According to RPBE//rev-vdW-DF2, Mo(N(CH3)2)4 adsorbed on Mo(321) precovered with 6.6 CO per nm² (1.67 nm² cell) (remark: the same calculation in rev-vdW-DF2 missed its lab check on clean surfaces; the layer rearranges into a higher form than its reference, and a lower one may exist; an adsorbed state may be short-lived) has an E_ads − E_ads(clean surface), positive if weaker of 1.51 eV.
According to DFT (r2SCAN), Zn at the Σ7 (111) twist grain boundary in fcc Cu (one solute atom per 1.16 nm²) (remark: this method missed its lab check) has a lowest segregation energy, referenced to a substitutional site in bulk Cu (negative values favour segregation) of -0.06 eV.
At the r2SCAN ΔSCF on HSE06 geometries level, a C atom (bonded to 1 C at 1.31 Å and 2 Si at 1.83 Å; bonded to the added C; 6.0 Å into the 4H-SiC from the interface at the Si face (0001) of 4H-SiC) at interstitial C (charge +1; spin moment 1 μB; 6.8 Å into the 4H-SiC from the interface at the Si face (0001) of 4H-SiC) in a stack of SiO2 on the polar faces of 4H-SiC (remark: atoms' shifts narrowly missed their lab check; one small model of the interface; the mean of any spin-split line) shows a defect-induced shift in the C 1s binding energy of the same atom of 0.83 eV.
According to HSE06 on r2SCAN geometries, an O atom (neighbours Ga at 1.89 Å (which has 4 O), Ga at 1.93 Å (5 O), In at 2.23 Å (6 O), In at 2.51 Å (5 O); 3.37 Å from the defect) at an O vacancy holding one H (charge +1; as H on metal; the missing O was bonded to 1 In, 1 Ga and 2 Zn; nearest metals Zn at 1.9 Å, Zn at 2.0 Å, Ga at 2.1 Å, In at 2.4 Å and In at 3.3 Å) in amorphous In-Ga-Zn oxide (In:Ga:Zn = 2:3:1) (remark: such values missed their lab check; a learned potential made the glass; the sign means little, as η is near 1) has a ¹⁷O C_Q of -2.26 MHz and an EFG asymmetry parameter η of 0.96.
At the rev-vdW-DF2 level, an ordered monolayer of the phosphonic acid C6H6F9O3P (R-PO(OH)2 → RPO3H* + H*, R = 1H,1H,2H,2H-perfluorohexyl, H* on a surface anion) on TiO2(101) (anatase, clean surface) (remark: this kind of calculation missed its lab check) shows a grafting density giving the lowest per-molecule energy (of 2.07, 2.58 and 3.45) of 2.58 molecules/nm².
According to DD-r2SCAN, Si-site Ti next to Si on the C site in 4H-silicon carbide (No. 186) (in its lowest form at each charge) (remark: not checked against measurements) has a ΔV_rel (q = -1, E_F = E_V) of 20.3 Å3, a relaxation volume in charge state -1 with the Fermi level at the conduction band minimum of 19.8 Å3, a ∂E^f/∂ε_biax, (001) plane, tensile ε > 0, q = -1, E_F = VBM of -639 meV/%, a rate of change of the formation energy with uniaxial-stress tensile strain along [100], q = -1, Fermi energy at the valence band edge, lowest value over orientations of -258 meV/% and a max ∂E_form/∂ε for [100] uniaxial stress, tension positive, maximum taken over orientations, charge state q = -1, ε_F = VBM of -249 meV/%.
According to ωB97X-D3(BJ), Si(CH3)4 + SiCl2 → CH3Si(CH3)2SiCl2CH3 (insertion, gas phase) has a Si···C distance for the cleaved bond in the product of 3.59 Å, a product Mayer bond order for the broken silicon–carbon bond of 0.00, a Si-Si distance (new bond in the product) of 2.32 Å, a Si-Si Mayer bond order (new bond in the product) of 0.89, a r_Si–C (new bond, product geometry) of 1.86 Å and a Si-C Mayer BO (bond formed, product) of 1.16.
According to PBEsol ΔSCF on r2SCAN+rVV10 geometries, a B atom (bonded to 3 F, and to O of the surface) of intact adsorbed BF3 on amorphous HfO2 with 6.7 F per nm² (coverage 0.84 per nm²) (remark: not checked against measurements; one small patch, and a learned potential made the glass; the surface is metastable, as it has a lower form) has a boron 1s core-electron binding energy shift (ΔCEBE) from B bonded to 3 F in gaseous BF3 of -3.03 eV.
At the G0W0@ωB97X-D3(BJ)//ωB97X-D3(BJ) level, gaseous Mo(SiMe3)F5 (name: pentafluoro(trimethylsilyl)molybdenum) (remark: not checked against measurements) shows an ionisation energy of occupied level 1, counted from the highest, degenerate levels grouped of 9.8 eV, an ionisation energy of occupied level 2, counted from the highest, degenerate levels grouped of 11.9 eV, an ionisation energy of occupied level 3, counted from the highest, degenerate levels grouped of 13.7 eV, an ionisation energy of occupied level 4, counted from the highest, degenerate levels grouped of 14.0 eV, an ionisation energy of occupied level 5, counted from the highest, degenerate levels grouped of 14.3 eV and an ionisation energy of occupied level 6, counted from the highest, degenerate levels grouped of 14.6 eV.
According to transition-state theory on PBEsol with r2SCAN+rVV10's prefactor, Ir_1 on monolayer WSe2 (remark: the same calculation in r2SCAN+rVV10 missed its lab check on barriers) has a hopping rate per path in the easiest direction at 25 °C of 3.1e-08 s⁻¹, a hopping rate per path in the easiest direction at 100 °C of 0.00044 s⁻¹, a hopping rate per path in the easiest direction at 250 °C of 24 s⁻¹ and a hopping rate per path in the easiest direction at 400 °C of 10000 s⁻¹.
At the HSE06 on r2SCAN geometries level, an O atom (bonded to 4 Zn; 3.57 Å from the defect) at an O vacancy (charge 0; the missing O was bonded to 1 Ga and 3 Zn; nearest metals Zn at 1.5 Å, Ga at 1.6 Å, Zn at 2.0 Å, Zn at 2.7 Å and Zn at 3.5 Å) in amorphous In-Ga-Zn oxide (In:Ga:Zn = 1:3:6) (remark: such values missed their lab check; a learned potential made the glass) shows a ¹⁷O C_Q of -1.97 MHz.
At the rev-vdW-DF2//r2SCAN+rVV10 level, the removal of one surface atom as InBr2(g) on initially bare InP(110), after adsorbing 12.2 Br per nm² (1.47 nm² cell) (remark: not checked against measurements; a rebuilt layer, which a real surface needn't reach; an upper bound) shows a ΔE_rem (minimum over sites found, any ligands supplied by the surface) of 2.63 eV.
At the B3LYP-D4/C-PCM level, the first transition state in the aqueous cleavage of the Sn-O bond of Sn(CH3)(OH)2-OSn(OH)2CH3 (a cluster model of a tin-oxo resist) by NH3 (3 further explicit waters, etchant at 1 mol/L, a path on which the metal first binds the new group; at this point: Sn-N forms) shows a modulus of the imaginary frequency ω_i of 109 cm⁻¹ and an angle between the incoming and leaving groups at the reaction center of 64 °.
According to ωB97M-V/SMD//B3LYP-D4, the aqueous cleavage of the Ga-O bond of Ga(OH)2(H2O)-OSn(OH)3 (a cluster model of an oxide of In, Ga, Zn or Sn, such as IGZO or ITO) by H2O2 (keeping its O-O bond) (3 further explicit waters, etchant at 1 mol/L, a path on which the metal first binds the new group) (remark: this method missed its lab check; the change with temperature is unreliable; the metal has fewer neighbors than in many solids, so may react far more easily than its film; the metal may hold too few waters; ωB97M-V's barriers on metals are below measured ones; forms with a further bridge, which can be much lower, were left out) has an activation free energy at 80 °C (largest rise from the reactants or any earlier minimum) of 44.9 kJ/mol and a log10 of the Eyring rate constant per bond (s⁻¹) at 80 °C and 1 M etchant of 6.2.
According to PBEsol on r2SCAN geometries, an extra Li atom in amorphous Ta50C25N25 (relaxed from the largest voids, mean over sites) (remark: not checked against measurements; a learned potential made the glass; the glass settled further at some sites) has a solution energy with bulk lithium as the reference state of -0.69 eV.
According to DFT (r2SCAN), GaSb (F-43m) with C on 3.12% of the Sb sites (5.5×10²⁰ cm⁻³) (periodic array of neutral dopants, at the undoped r2SCAN+rVV10 lattice, no spin-orbit coupling) (remark: not checked against measurements) has a number of free holes contributed by each dopant atom of 1.
According to DFT (r2SCAN), a Zn atom (bonded to 4 O; 3.68 Å from the defect) at an O vacancy (charge 0; the missing O was bonded to 1 In and 3 Zn; nearest metals Zn at 1.5 Å, Zn at 1.7 Å, Zn at 1.8 Å, In at 2.8 Å and In at 2.9 Å) in amorphous In-Zn oxide (In:Zn = 1:2) (remark: such values missed their lab check; a learned potential made the glass) has a ⁶⁷Zn quadrupolar coupling constant C_Q of 14.5 MHz and an EFG asymmetry parameter η of 0.48.
According to HSE06 on r2SCAN+rVV10 geometries, polar orthorhombic (Pca21) ZrO2 ((011) film at -3% biaxial strain, uniform polarization reversal through the tetragonal structure) has a calculated electronic band gap (at the transition state) of 5.6 eV.
According to DFT (r2SCAN), B trapped at a vacancy of C in V2AlC (P63/mmc) (B next to 6 V) has an energy quantum of the softest of the three localised boron vibrations with the host held fixed of 81 meV, an energy quantum of the second-highest of the three localised boron vibrations with the host held fixed of 89 meV and a ħω_max of the three B modes (fixed host) of 89 meV.
At the r2SCAN+rVV10 level, polar orthorhombic (Pca21) ZrO2 with N on 3.12% of the anion sites and compensating vacancies on 1.56% of the O sites ((001) film at 0% biaxial strain, Zr32O61N2 cell, lowest unconstrained path found for polarization reversal in 32 formula units) shows a volume per cation at the transition state of 34.02 Å3 and a calculated electronic band gap (at the transition state) of 3.9 eV.
According to rev-vdW-DF2, CHOH(ads) on Ni2Al3(10-11) with Al termination has a shortest adsorbate-to-substrate C–Al bond distance of 2.02 Å, a shortest adsorbate-to-substrate O–Al bond distance of 2.01 Å, a carbon–hydrogen bond length in the adsorbate of 1.10 Å, a carbon–oxygen bond length in the adsorbate of 1.54 Å and an oxygen–hydrogen bond length in the adsorbate of 0.98 Å.
At the RPBE//rev-vdW-DF2 level, the reaction SiH2I2* → SiHI2* + H* on Si-terminated MnP-type RhSi(011) (axes b < a < c) precovered with 8.8 Cl per nm² (1.58 nm² cell) (remark: no saddle, and the path may rise further; the reactant is unbound in this method, so this means little) shows a barrier along the proposed path, relative to the adsorbed reactant of 0.47 eV.
At the r2SCAN-D4//ωB97X-D3(BJ) level, the vapor-phase conversion of Pt(CH3)2(CO)2 into PtH(CH3)2I(CO)2 via HI oxidative addition (remark: the same calculation in ωB97M-V missed its lab check on transition metals' reaction enthalpies; the path may end in a higher isomer of the product) shows an enthalpy change from reactants to products at 298 K of -19.3 kJ/mol.
According to DFT (r2SCAN), an O atom (bonded to 3 Ga; to 3 Ga and 1 Zn without the defect; 2.78 Å from the defect) at an O vacancy (charge 0; the missing O was bonded to 3 Ga and 1 Zn; nearest metals Ga at 1.6 Å, Ga at 1.8 Å, Ga at 2.1 Å, Zn at 2.7 Å and Ga at 3.5 Å) in amorphous oxide of Ga and Zn in the atomic ratio 5:1 (remark: not checked against measurements; a learned potential made the glass; with the core hole its sign may differ) has an initial-state O 1s core-level shift (CLS) from the mean O binding energy in the defect-free film of -0.20 eV and an initial-state O 1s core-level binding energy shift relative to the same atom in the defect-free structure of -0.30 eV.